Computed values

## amorphous HfO₂ surface with an OH density of 6.7 nm⁻², reaction C3H7O* + H2O → iPrOH + OH* at a full inhibitor layer of isopropanol (bound by iPrOH + OH* → C3H7O* + H2O; 5.0 per nm²), in-plane cell area 1.19 nm²
ωB97M-V//r²SCAN+rVV10 results
remark: r2SCAN+rVV10 missed its lab check on layers' densities and losses; one patch of a glass that a learned potential made; other bonds change too; the product isn't quite the equation's
reaction energy including product desorption, relative to the separated reactants: 0.22 eV

## clean ruthenium (0001) surface, reaction [C4H9S]* + AlEt3 → Et* + [C4H9S]AlEt2 (AlEt3 = triethylaluminium) at a full inhibitor layer of butanethiol (bound by BuSH → C4H9S* + ½ H2; 5.7 per nm²), less one molecule per cell,, at a gas pressure of 10 Pa, in a 1.57 nm² simulation cell
transition-state theory on r²SCAN+rVV10 results
remark: not checked against measurements; with estimated vibrations
Ea,des of the gaseous product at 250 °C (Arrhenius): 0.93 eV
log10(A_des / s⁻¹) for the gaseous product at 250 °C: 20.3
log10 k_des (k_des in s⁻¹) for the gaseous product at 250 °C: 11.3

## bare TiN(100), reaction Ru(EtCp)(NC4H4) → C11H12NRu* + H* (by C-H scission, on the surface's metal atoms; Ru(EtCp)(NC4H4) = (ethylcyclopentadienyl)(pyrrolyl)ruthenium) at a full inhibitor layer of bis(dimethylamino)dimethylsilane (bound by SiMe2(NMe2)2 → SiC4H12N* + C2H6N*; 1.1 per nm²), less one molecule per cell,, 1.78 nm² cell, gas at 10 Pa
transition-state theory on optB88-vdW//r²SCAN+rVV10 results
remark: not checked against measurements; its electronic state is in doubt; with estimated vibrations
log10 of the net turnover frequency in s⁻¹ at 150 °C, neglecting competing reactions: -8.8
log10 of the net turnover frequency in s⁻¹ at 250 °C, neglecting competing reactions: -4.7
log10 of the net turnover frequency in s⁻¹ at 350 °C, neglecting competing reactions: -1.8

## W(110), with half a layer of O in threefold hollows (2×1), tetrakis(dimethylamido)hafnium adsorbed on a full inhibitor layer of (dimethylamino)trimethylsilane (bound by SiMe3(NMe2) → SiC3H9* + C2H6N*; 1.2 per nm²), less one molecule per cell,, 1.70 nm² cell
transition-state theory on optB88-vdW//r²SCAN+rVV10 results
remark: not checked against measurements; with estimated vibrations
Arrhenius E_des for intact molecular desorption at 250 °C: 2.52 eV
log10 of the first-order rate constant for molecular desorption in s⁻¹ at 150 °C: -6.0
log10 of the first-order rate constant for molecular desorption in s⁻¹ at 250 °C: -0.2
log10 of the first-order rate constant for molecular desorption in s⁻¹ at 350 °C: 3.7

## hydroxylated α-cristobalite SiO₂(101) (4.9 single silanols/nm²), bis(cyclopentadienyl)ruthenium adsorbed, in-plane cell area 1.63 nm²
r²SCAN+rVV10 results
supercell dipole moment change due to adsorption, positive when the positive end points to the vacuum: 0.50 e Å
ΔE_ZPE of adsorption: 0.05 eV
ΔS_ads (harmonic, 250 °C, 1 bar): -164 J/(mol K)

## clean copper (111) surface, reaction [C4H7O2]* + Hf(NMe2)4 → NMe2* + [C4H7O2]Hf(NMe2)3* (Hf(NMe2)4 = tetrakis(dimethylamido)hafnium) at a full inhibitor layer of butanoic acid (bound by nPrCOOH → C4H7O2* + ½ H2; 6.1 per nm²), less one molecule per cell,, at a gas pressure of 10 Pa, in a 1.48 nm² simulation cell
transition-state theory on rev-vdW-DF2//r²SCAN+rVV10 results
remark: not checked against measurements; with estimated vibrations
lg(k/s⁻¹) for the reaction starting from the adsorbed state, 250 °C: -17.6